Computed values

[HISS] AlZn3 [R-3m, #166] (remark: doubtful: the k-mesh, or the interpolation on it, may be too coarse): lowest zone-centre optic mode frequency (negative when imaginary) = 88.46 cm⁻¹
[HSE06] HfAl2Mn3 [P4/mmm, #123], +5.4% [100]/[001] shear strain: lowest zone-centre optic mode frequency (negative when imaginary) = 101.4 cm⁻¹
[r2SCAN] Cu3TaS2Te2 [Cmm2, #35]: lowest zone-centre optic mode frequency (negative when imaginary) = 69.50 cm⁻¹, ⟨ε_∞⟩ = 7.215, static refractive index n(0) averaged over directions = 2.686
[r2SCAN] Ti2MoAu [P4/mmm, #123]: lowest zone-centre optic mode frequency (negative when imaginary) = 117.3 cm⁻¹
[HISS+SOC] Na3AuI2 [I4/mmm]: lowest zone-centre optic mode frequency (negative when imaginary) = 22.35 cm⁻¹
[PBEsol] Sc2ZnSnN4 [Pm]: lowest zone-centre optic mode frequency (negative when imaginary) = 99.95 cm⁻¹
[PBEsol] Cs2NaZnF6 [Fm-3m], at 16 GPa: lowest zone-centre optic mode frequency (negative when imaginary) = 91.12 cm⁻¹
[SevenNet-0 (machine-learned potential)] HfZr2Rh6Ga3 [Immm, #71]: lowest zone-centre optic mode frequency (negative when imaginary) = 60.80 cm⁻¹
[HSE06] AgCu6In [P-6m2]: lowest zone-centre optic mode frequency (negative when imaginary) = 67.99 cm⁻¹
[CAM-B3LYP] Cd2AsI [I-42d, #122], under 2 GPa: lowest zone-centre optic mode frequency (negative when imaginary) = 30.04 cm⁻¹
[PBEsol] BeZn4SeTe4 [Imm2], +1.5% biaxial strain in the (001) plane, other dimensions held: lowest zone-centre optic mode frequency (negative when imaginary) = 46.92 cm⁻¹, ⟨ε_∞⟩ = 8.541, static refractive index n(0) averaged over directions = 2.922
[rVV10] 1T-HfSe2, uniaxial [1-100] strain of -0.8%: lowest zone-centre optic mode frequency (negative when imaginary) = 82.58 cm⁻¹
[r2SCAN] Al4SiGe3P4 [Cm, #8]: lowest zone-centre optic mode frequency (negative when imaginary) = 73.45 cm⁻¹
[r2SCAN] In2AlAs2Bi [Cm], on the lattice of In2AlAs2Sb: lowest zone-centre optic mode frequency (negative when imaginary) = 33.63 cm⁻¹
[r2SCAN] HfAu4 [I4/m, #87], uniaxial [001] strain of -0.5%: lowest zone-centre optic mode frequency (negative when imaginary) = 71.28 cm⁻¹
[r2SCAN] NiPtCl6 [R-3]: lowest zone-centre optic mode frequency (negative when imaginary) = 112.6 cm⁻¹